Calculated properties

MoO2Cl2 on unpassivated amorphous InGaZnO4, associative (non-dissociative) adsorption at 0.86 nm⁻²; rev-vdW-DF2//r²SCAN+rVV10 (remark: not checked against measurements; partly dissociated, with a bond stretched by over 18%; one small patch, and a learned potential made the glass; at best metastable, as a reacted form is lower in r2SCAN+rVV10); adsorption energy (negative if bound) -2.45 eV
(La, Sc) co-substituted perovskite SrTiO3 (1 La on Sr sites and 1 Sc on Ti sites per 8 formula units), one quasi-random cell, stress-free, space group R3; r²SCAN+rVV10 (remark: not checked against measurements); mean bond length of Sr 2.731 Å; shortest bond of Sr 2.541 Å; effective coordination number of Sr 10.8; largest displacement of Sr from its ideal site 0.08 Å; mean bond length of La 2.660 Å; shortest bond of La 2.529 Å
gas-phase ion-pair formation e⁻ + HfCpCl3 → HfCl3⁺ + Cp⁻ + e⁻; r²SCAN-D4//ωB97X-D3(BJ) (remark: not checked against measurements); thermochemical threshold energy at 0 K 10.40 eV
bare Si(100) slab with p(2×2) dimer buckling, S atom (bonded to O and 2 Cl) of intact adsorbed SOCl2, surface coverage 0.85 nm⁻²; r²SCAN ΔSCF on r²SCAN+rVV10 geometries (remark: not checked against measurements; at best metastable, as a reacted form is lower; a bond of the surface opens); initial-state part of the S 2p3/2 shift (relative to S bonded to O and 2 Cl in gaseous SOCl2) -2.18 eV
gallium-doped Hf0.5Zr0.5O2 in the polar Pca2_1 phase, Ga on 6.25% of cation sites with compensating V_O on 1.56% of O sites, (001) film, -3% biaxial strain, one Hf15Zr15Ga2O63 SQS; PBEsol (remark: not checked against measurements); lattice constant a 5.078 Å; lattice constant b 4.872 Å; lattice constant c 5.156 Å
gas-phase dissociative electron attachment e⁻ + GeH(OMe)3 → Ge(OMe)3 + H⁻; ωB97M-V//ωB97X-D3(BJ) (remark: not checked against measurements); thermochemical threshold energy at 0 K 2.70 eV
interfacial Si in Mo(110)/bcc Ta(110) matched in a coincidence cell, A = 0.63 nm² per solute, coincidence lattice of 9:8 surface meshes, azimuthal rotation 19.5°, Ta strained by 1.1% and 1.1%; PBEsol (remark: the same calculation in r2SCAN missed its lab check; an idealized interface, with no sites tried inside the Ta; an atom of the conductor has entered the other material); Rice-Wang change in the work of separation per solute atom (negative if embrittling) (solute on the Ta fracture surface) -0.44 eV
non-polar Pbcn phase of HfO2 with 6.25% of the cations replaced by Y and 6.25% by Ta, cell and ions relaxed to zero stress, single Hf28Y2Ta2O64 SQS cell; r2SCAN (remark: not checked against measurements); energy relative to the polar Pca21 phase 16.2 meV per formula unit